Crystal  Symmetry  Case  Functional  Result
hexagonal CaIn2  P63/mmc  point defect Ag_In, doped with 4.17% silver  DFT (r2SCAN)  near-Fermi-level density of states (DOS, window half-width ≈ 0.4 eV) 0.195 states/eV per atom
orthorhombic Ag5Se4Sr  Immm  point defect V_Se[0] (6-fold site), 30-atom simulation cell  DFT (LDA)  near-Fermi-level density of states (DOS, window half-width ≈ 0.4 eV) 0.422 states/eV per atom
hexagonal GaN2SiV4  P-6m2  -  optB88-vdW  near-Fermi-level density of states (DOS, window half-width ≈ 0.4 eV) 0.769 states/eV per atom
tetragonal CoTa2Ti2  I4/mmm  -  DFT (r2SCAN)  near-Fermi-level density of states (DOS, window half-width ≈ 0.4 eV) 1.016 states/eV per atom; spin polarization ratio near the Fermi energy 5.90 %; largest on-site spin moment 1.211 μ_B